DFT results

V5F12 (P312)
functional: r²SCAN+U
magnetic moment per atom: 0.41 μ_B/atom

Sc3TiNi2 (Fd-3m)
functional: DFT-r2SCAN
cell volume per atom: 17.3 Å³/atom